First-principles data

near-interface V_Ga, fully strained (pseudomorphic) Al₀.₂₅Ga₀.₇₅N on GaN(0001) (6.2 Å into the GaN from interface 1 (Ga-face (0001) GaN against Al₀.₂₅Ga₀.₇₅N), site bonded to 4 N) was studied in HSE (remark: one site in one model; a broken-symmetry spin state; this method missed its lab check), where its U_eff = E(q+1) + E(q−1) − 2E(q) at q = 0 equals 0.67 eV.